Simulation summary

At the r²SCAN level, Cu3Zn2 (space group R-3m) shows a zz component of the Zn electric-field-gradient tensor in its principal axis system of -2.16 ×10²¹ V/m², an EFG asymmetry (Zn) of 0.00, an unsigned quadrupole coupling constant (QCC) of Zn of 6.38 MHz and a highest zero-field quadrupole resonance frequency of the Zn nuclei of 1.91 MHz. At the r2SCAN+U level, MgV2O2F6 (space group P1) shows a zz component of the Mg electric-field-gradient tensor in its principal axis system of 0.63 ×10²¹ V/m², an EFG asymmetry (Mg) of 0.36, an unsigned quadrupole coupling constant (QCC) of Mg of 3.02 MHz and a highest zero-field quadrupole resonance frequency of the Mg nuclei of 0.884 MHz. At the r²SCAN level, calcium iridate (space group R-3c) shows a zz component of the Ca electric-field-gradient tensor in its principal axis system of 4.42 ×10²¹ V/m², an EFG asymmetry (Ca) of 0.00, an unsigned quadrupole coupling constant (QCC) of Ca of 4.36 MHz, a highest zero-field quadrupole resonance frequency of the Ca nuclei of 0.934 MHz, a zz component of the O electric-field-gradient tensor in its principal axis system of 12.0 ×10²¹ V/m² and an EFG asymmetry (O) of 0.08. At the r²SCAN level, Pb3Bi2O8 (space group C2/m) shows a zz component of the Bi electric-field-gradient tensor in its principal axis system of -25.5 ×10²¹ V/m², an EFG asymmetry (Bi) of 0.74, an unsigned quadrupole coupling constant (QCC) of Bi of 261 MHz and a highest zero-field quadrupole resonance frequency of the Bi nuclei of 41.5 MHz.